Calculated properties

r2SCAN+rVV10 gives an isolated bromine atom on freestanding graphene with a one-ring, six-atom nanopore whose 6 rim carbons are replaced by oxygen (as landed) a distance along the surface normal from the sheet mid-plane of 2.86 Å, a Bader charge on Br of -0.48 e, a magnetic moment in the PAW sphere of Br of 0.29 μB, a nearest-neighbor distance from guest Br to sheet C of 2.92 Å, a max. atomic displacement (sheet) of 0.05 Å and a total magnetization of 1 μ_B.
hybrid DFT (HSE06) gives a pair made of a Si vacancy and a substitutional Zr impurity at the Si site in α-quartz silicon dioxide (charge -1, spin 1/2, about C1 symmetry, nucleus: Si with 4 O at 1.61 Å, 3.26 Å from the atom with the most spin) a net unpaired spin inside the atomic Voronoi polyhedron of 0.000 electrons.
DFT (r2SCAN) predicts that the (303̄1) twin boundary of WC (WC structure) has a site-to-nucleus distance of the largest interstitial site of 2.01 Å.
PBE0-D3(BJ) gives the gas-phase reaction WOCl4(OMe2) → WOCl4 + Me2O (remark: this method missed its lab check) a bond dissociation energy at 298 K (as an enthalpy) of 59.5 kJ/mol and a ΔS of reaction at T = 298 K and p = 1 bar of 156 J/(mol K).
LAK + defect scattering theory gives the Cl interstitial in cubic tantalum metal (space group Im3̄m, cubic) a residual resistivity per atomic percent in the dilute limit of 8.62 μΩ cm per at.%.
DFT (r2SCAN) predicts that a freestanding 1.09 nm (010) film of orthorhombic titanium monosilicide (space group Pnma, orthorhombic) (6 ML, T = 300 K, I ∥ [001]) (remark: not checked against measurements) has a ballistic conductance per unit width for a Fermi level shift of -0.2 eV of 4.27 G₀/nm, a ballistic conductance per unit width for a Fermi level shift of -0.1 eV of 3.24 G₀/nm, a ballistic conductance per unit width for a Fermi level shift of +0.1 eV of 4.92 G₀/nm and a ballistic conductance per unit width for a Fermi level shift of +0.2 eV of 4.96 G₀/nm.
DFT (r2SCAN) predicts that interstitially dissolved B at the Σ3 (112)[11̄0] symmetric tilt grain boundary in CsCl-type NiAl (solute concentration per unit boundary area: 1.24 nm⁻²) has a smallest distance between an boron atom and any nickel atom of 1.88 Å, a smallest distance between an boron atom and any aluminum atom of 2.14 Å, a Bader charge on the boron solute of -1.46 e and an expansion normal to the boundary relative to the clean boundary of 0.06 Å.
r2SCAN ΔSCF predicts that a Zn atom (with a share of the trapped electrons; neighbours O at 2.01, 2.03 and 2.05 Å; nearest metal In at 2.70 Å; 3.5 Å from the defect) at interstitial H (charge -1; as a hydroxyl; nearest metals Ga at 2.3 Å, Ga at 2.4 Å, Ga at 2.5 Å, In at 2.5 Å and In at 2.8 Å) in amorphous In-Ga-Zn oxide (In:Ga:Zn = 2:3:1) (remark: not checked against measurements; a learned potential made the glass; it may ionize in a larger cell; metals trap two of the electrons, and in HSE06 such forms are almost never as stable as charge +1; without the cell's charged background, about 0.2 eV higher per unit of positive charge) has a Zn 2p binding energy relative to the average for zinc in the defect-free film of -0.60 eV.
optB88-vdW//r2SCAN+rVV10 gives MoO2Cl2 adsorbed on a full inhibitor layer of phenol (bound by phenol + OH* → C6H5O* + H2O; 3.6 per nm²) on amorphous Al2O3 with 7.2 OH per nm² (1.11 nm² cell) (remark: not checked against measurements; one patch of a glass that a learned potential made; the slab has a lower form) an energy of molecular adsorption, with negative values meaning bound of -0.69 eV.
transition-state theory on r2SCAN+rVV10 gives the reaction Hf(OiPr)4 → Hf(OiPr)3* + OiPr* (Hf(OiPr)4 = tetraisopropoxohafnium) at a full inhibitor layer of aniline (bound by aniline → C6H6N* + ½ H2; 2.0 per nm²), less one molecule per cell, on clean (110) facet of W (1.48 nm² supercell, gas pressure 10 Pa) (remark: not checked against measurements; an unconfirmed saddle; with estimated vibrations) an Arrhenius activation energy of the surface reaction starting from the adsorbed state at 250 °C of 0.89 eV, a log10 of the forward prefactor in s⁻¹ at 250 °C, with the adsorbed state as the initial state of 13.1, a log10 of the rate constant from the adsorbed state in s⁻¹ at 250 °C of 4.5, a lg(k_rev/s⁻¹), T = 250 °C of 11.4 and a log10 of the one-way (forward) rate per site in s⁻¹ at 250 °C, with no reverse reaction of 3.9.
r2SCAN+rVV10//rev-vdW-DF2 gives the surface step H₂O* + Cl* → HCl* + OH* on the (0001) face of ruthenium (remark: not checked against measurements) a ΔEr (each adsorbed species calculated separately) of 1.56 eV.
DFT (r2SCAN) predicts that a pair made of a substitutional N impurity at the O site and a substitutional N impurity at the O site in monoclinic hafnium dioxide (net charge +4, oxygen site of coordination number 3, defect symmetry C1) has a N–N bond length at the defect of 1.116 Å and a total spin moment m_spin of 0 μ_B.